Computed values

Compound  Case  Functional  Mean d_S-Mo to the surface prior to the kick [angstrom]  Bader partial charge on the recoil sulfur atom before it is kicked [e]  avg. Bader charge (bonded Mo neighbors, pre-kick) [e]
S-modified Mo(100) (10.1 S nm⁻² added to the bare surface)  recoil ejection of S from the surface, topmost S, bonded to 4 Mo atoms of the slab, initial velocity along the outward normal, 0.79 nm² supercell, T = 0 K  r²SCAN  2.50  -0.71  0.62